DFT results

Mg2GaPN4 in Pmn21 by HSE06 with spin-orbit coupling where it matters, at 300 K => electron density-of-states effective mass (HSE06) 0.34 m_0
Nd2O4TeTh in P4/mmm, No. 123 by HSE06 with spin-orbit coupling where it matters, at 300 K (remark: without spin-orbit coupling) => electron density-of-states effective mass (HSE06) 6.39 m_0
K2NiF4-type O4Sr2Ti by HSE06 with spin-orbit coupling where it matters, at 300 K => electron density-of-states effective mass (HSE06) 1.82 m_0
YAgO2 in R-3m by HSE06 with spin-orbit coupling where it matters, at 300 K => electron density-of-states effective mass (HSE06) 0.68 m_0
Mg4ZnO5 in Cmc21 by HSE06 with spin-orbit coupling where it matters, at 300 K => electron density-of-states effective mass (HSE06) 0.36 m_0
O5SSn in C2/c, No. 15 by HSE06 with spin-orbit coupling where it matters, at 300 K => electron density-of-states effective mass (HSE06) 0.61 m_0
Ca3CdMgO5 in P1, No. 1 by HSE06 with spin-orbit coupling where it matters, at 300 K => electron density-of-states effective mass (HSE06) 0.38 m_0
Mg5O7Zn2 in R-3m, No. 166 by HSE06 with spin-orbit coupling where it matters, at 300 K => electron density-of-states effective mass (HSE06) 0.54 m_0